MgSe8Zn7 (F-43m), In replacing Zn (In_Zn), ordered compound, not a random alloy, Wyckoff site 4b, 4 × Se at d_avg = 2.47 Å by HSE06 -> nearest-neighbour In–Se distance, charge state +1 2.60 Å, displacement of In from the lattice site in charge state +1 0.01 Å